Calculations on ScCu₂InO₄ (No. 164) with GGA-PBE yield a volume of 14 Å³/atom.

With HSE06@PBE, we obtain for GeBi2Sb2Te7 (P-3m1) (+0.5% biaxial strain in the (0001) plane) (remark: doubtful: the step to a band edge, which was taken from another method's bands, may not hold here) a theoretical minimum vertical band gap of 0.418 eV.